Calculated properties

Within PET-OMat-S (machine-learned potential), ZnCd5Se2Te4 (space group P3m1) is found to have a min. optical phonon freq. at Γ (imag. as negative) of 19.91 cm^-1, an orientation-averaged phonon thermal conductivity at 300 K of 3.055 W/mK, a lattice thermal conductivity perpendicular to the c axis at 300 K of 3.125 W/mK, a κL along the c axis at 300 K of 2.913 W/mK and an isotropic average of the lattice thermal conductivity tensor at 300 K in the absence of isotopic disorder of 3.099 W/mK.
Within HSE06, ScPtCuIn (space group F-43m) (on the lattice of ScPtPdIn) is found to have a calculated band gap of 0.00 eV.
Within r²SCAN, Zr3AlC (space group Pm-3m) (using the Ti3AlC cell parameters) is found to have a calculated band gap of 0.00 eV.
Within r²SCAN, Cd3Pt6CoNi2 (space group C2/m) (remark: without LO-TO splitting) is found to have a top zone-centre optical mode of 226 cm^-1.
Within HSEsol, CrB-type NbB (space group Cmcm) is found to have a min. optical phonon freq. at Γ (imag. as negative) of 229.0 cm^-1.
Within evGW0@r2SCAN, magnesium metavanadate (space group C2/m) (-2.4% uniaxial strain parallel to [100]) (remark: doubtful: a label or description may not fit the structure that was computed) is found to have a calculated lowest direct band-gap energy E_dir of 5.530 eV.
RbCs2P (space group Fm-3m) was studied in HSE06, where its calculated band gap equals 1.11 eV.
Within r²SCAN, Hf2MnVPt4 (space group Cmmm) (remark: without LO-TO splitting) is found to have a top zone-centre optical mode of 226 cm^-1.